Simulation summary

* AcBr2I [Cmcm, no. 63], +3% [010] uniaxial strain: HSE06 calculated band gap 3.8 eV